First-principles data

Formula, Space group, Method, Percent change in lattice parameter a per 1% change in volume, Percentage change in lattice constant c for a volume change of 1%
Mo2Se3S, P-6m2, r2SCAN+rVV10, 0.13, 0.75